Simulation summary

| compound | case | theory | remark | ¹¹⁵In C_Q [MHz] |
|---|---|---|---|---|
| amorphous InGaZnO4 of low density (5.24 g/cm³) | In atom (bonded to 5 O and 1 H; to 5 O without the defect; 1.90 Å from the defect) at interstitial H (charge -1; as H on metal; nearest metals Zn at 1.8 Å, In at 1.9 Å, Zn at 2.7 Å, Ga at 2.7 Å and In at 2.8 Å) | HSE06 on r²SCAN geometries | such values missed their lab check, which had only other elements; a learned potential made the glass; usually not the lowest form at this charge; includes a lasting rearrangement of the glass; the sign means little, as η is near 1 | 193 |